Q: What does GGA-PBEsol give for the Σ = 5 (210) symmetric tilt boundary about [001] in fcc copper decorated with substitutional aluminum (one Al atom per 0.14 nm² of boundary, pulled along its normal at 0 K with the lateral lattice held, 30-site bicrystal 3.6 Å across at its narrowest with boundaries 12 Å apart, strain counted from the clean bicrystal's length, tension positive)?
A: The normal stress at 0% strain is -3.4 GPa, the normal stress at 3% strain is 2.7 GPa, the normal stress at 6% strain is 8.1 GPa, the normal stress at 9% strain is 12.3 GPa, the normal stress at 12% strain is 15.5 GPa and the normal stress at 15% strain is 17.9 GPa.

Q: What does PBEsol ΔSCF on r2SCAN+rVV10 geometries give for an As atom (in AsH2; bonded to 2 H, and to 2 Ga of the surface) of reacted AsH3 (split into AsH2 (on Ga) and H (on O)) on β-Ga₂O₃ (010) surface without adsorbates (coverage 0.73 per nm²) (remark: its lab check passed, but had no case like this; the surface is metastable, as it has a lower form; its calibration, in a metal, may not carry over; other products may be lower)?
A: The binding energy Eb of the arsenic 3d5/2 level with respect to the vacuum level of the surface without adsorbates (calibrated to one measured line) is 48.28 eV.

Task: estimate the harmonic transition-state theory on RPBE//rev-vdW-DF2 result for the reaction TiCpCl3* → Ti(cyclo[CCHCHCHCH])Cl3* + H* on Si/Ti-terminated C54-TiSi2(131) (axes a < b < c) (remark: an adsorbate's ring lies on the surface, and has nearly left its metal; close to its periodic image, so may depend on the cell's size; the barrier may be too low, as DFT didn't follow the whole path; a much lower path may exist; it probably has a faster way to split).
Answer: base-10 logarithm of the per-site reverse rate constant in s⁻¹ at 300 °C and unit coverages 4.5

Q: What does r2SCAN+rVV10 on rescaled r2SCAN geometries give for one S atom captured by the W monovacancy in WC (P6̄m2, no. 187) (S next to 2 C, including the vacancy's formation, S taken from S2 gas, removed W referred to the pure element) (remark: not checked against measurements)?
A: The solution energy E_sol excluding zero-point energy is 6.16 eV and the heat of solution with the ZPE correction calculated in r2SCAN is 6.19 eV.